First-principles data

Compound, System, Functional, Remark, c-axis longitudinal acoustic velocity with piezoelectric stiffening [km/s]
"magnesium- and zirconium-codoped wurtzite AlN, with 8.33% and 8.33% of cation sites occupied, respectively", "zero external stress, random alloy modelled by one Al40Mg4Zr4N48 SQS", r2SCAN meta-GGA, -, 9.85
w-Al0.75Sc0.25N with 6.25% O on the anion sublattice and 2.08% compensating vacancies on the cation sublattice, "(0001) film, +3% epitaxial strain, one Al35Sc12N45O3 SQS supercell", r2SCAN+rVV10, not checked against measurements, 8.74
wurtzite ZnO with Cd on 25% of the cation sites, "stress-free, one quasi-random Zn36Cd12O48 cell", GGA-PBEsol, "not checked against measurements; the gap is narrow, which makes responses unsure", 5.71
wurtzite GaN with Sr on 8.33% of the cation sites and Ti on 8.33% of the cation sites, "stress-free, one quasi-random Ga40Sr4Ti4N48 cell", r2SCAN meta-GGA, not checked against measurements, 7.36
wurtzite AlN containing 16.7 at.% boron relative to total cations, "(0001) film, +1% epitaxial strain, one Al40B8N48 SQS supercell", DFT-LDA, not checked against measurements, 11.01
wurtzite GaN containing 16.7 at.% dysprosium relative to total cations, "zero external stress, random alloy modelled by one Ga40Dy8N48 SQS", HSE06 hybrid DFT, not checked against measurements, 6.73
wurtzite GaN with Mg on 8.33% of the cation sites and Zr on 8.33% of the cation sites, "stress-free, one quasi-random Ga40Mg4Zr4N48 cell", GGA-PBEsol, not checked against measurements, 7.42
"calcium- and hafnium-codoped wurtzite AlN, with 12.5% and 12.5% of cation sites occupied, respectively", "zero external stress, random alloy modelled by one Al36Ca6Hf6N48 SQS", r2SCAN+rVV10, -, 7.99
"boron- and yttrium-codoped wurtzite AlN, with 4.17% and 4.17% of cation sites occupied, respectively", "zero external stress, random alloy modelled by one Al44B2Y2N48 SQS", GGA-PBEsol, -, 10.39
wurtzite GaN with O on 6.25% of the anion sites and compensating vacancies on 2.08% of the cation sites, "stress-free, Ga47N45O3 cell", r2SCAN meta-GGA, not checked against measurements, 7.97
"zinc- and titanium-codoped wurtzite Al0.67Sc0.33N, with 2.08% and 2.08% of cation sites occupied, respectively", "zero external stress, random alloy modelled by one Al30Sc16TiZnN48 SQS", r2SCAN+rVV10, -, 8.63
"calcium- and titanium-codoped wurtzite GaN, with 16.7% and 16.7% of cation sites occupied, respectively", "zero external stress, random alloy modelled by one Ga32Ca8Ti8N48 SQS", GGA-PBEsol, not checked against measurements, 6.87
wurtzite Al0.67Sc0.33N containing 16.7 at.% boron relative to total cations, "zero external stress, random alloy modelled by one Al24Sc16B8N48 SQS", r2SCAN meta-GGA, -, 8.53
wurtzite AlN with Be on 25% of the cation sites and Ge on 25% of the cation sites, "stress-free, one quasi-random Al24Be12Ge12N48 cell", r2SCAN+rVV10, -, 10.13
wurtzite Al0.67Sc0.33N containing 16.7 at.% lanthanum relative to total cations, "(0001) film, -3% epitaxial strain, one Al24Sc16La8N48 SQS supercell", r2SCAN meta-GGA, not checked against measurements, 7.50
"magnesium- and tin-codoped wurtzite AlN, with 8.33% and 8.33% of cation sites occupied, respectively", "zero external stress, random alloy modelled by one Al40Mg4Sn4N48 SQS", DFT-LDA, -, 9.80